First-principles data

rhombohedral YAsO₃ (R3m) was studied in r²SCAN, where its mean electron effective mass equals 0.89 electron masses. Within r²SCAN, rhombohedral ordered Mg₀.₅Cd₁.₅GeO₄ (R3̄m) is found to have a mean electron effective mass of 0.24 electron masses. Within r²SCAN, tetragonal ordered KMgAs₀.₅P₀.₅ (P4mm) (m/n superlattice, m = 1, n = 1) is found to have a mean electron effective mass of 0.20 electron masses. tetragonal PbLaO₂Br (I4mm) was studied in GGA-PBEsol, where its mean electron effective mass equals 0.43 electron masses. monoclinic GaSeI (P2₁/m) was studied in rVV10, where its mean electron effective mass equals 0.37 electron masses. monoclinic Ga₂Te₅ (C2/m) was studied in DFT-LDA (remark: doubtful: the gap is so narrow that the bands may be inverted), where its mean electron effective mass equals 0.35 electron masses. orthorhombic AsPO₄ (Cmcm) was studied in GGA-PBEsol, where its mean electron effective mass equals 1.08 electron masses. Within r²SCAN, HfSn2GeO8 (Pmmm) is found to have a mean electron effective mass of 0.28 electron masses. Within GGA-PBEsol, rhombohedral Sn₂InLiO₆ (R3) is found to have a mean electron effective mass of 0.25 electron masses. orthorhombic ZnLi₂Br₂Cl₂ (Cmm2) was studied in vdW-DF-cx, where its mean electron effective mass equals 0.40 electron masses. Within r²SCAN, monoclinic Rb₂CN₂ (C2/m) is found to have a mean electron effective mass of 0.60 electron masses. Within r²SCAN, tetragonal Mg₂GeTe₄ (I4̄2m) is found to have a mean electron effective mass of 0.60 electron masses.